Computed values

formula; space group; method; remark; electron effective mass m* [m₀]
BaCa2MgSn2O8; P-3, trigonal; LDA; -; 0.36
Ca3InN3; Cmcm, orthorhombic; r²SCAN+rVV10; -; 0.21
Mg2SiGeO6; Cm; PBEsol; -; 0.38
Ag2Ga2SSe3; C2, monoclinic; WC; -; 0.08
CaAlAsO; P63mc, hexagonal; PBEsol; doubtful; 0.31
Tl2MnGeCl6; R-3, rhombohedral; HSE06; "not the ground state; doubtful"; 0.50
AgAlSiTeSe3; P1; r2SCAN; -; 0.24
Sn3Pt2S10; C2/m, monoclinic; mBEEF; -; 0.80